DFT results

1T-VSe2 [P-3m1] by vdW-DF3-opt2 → energy of formation -0.71 eV/atom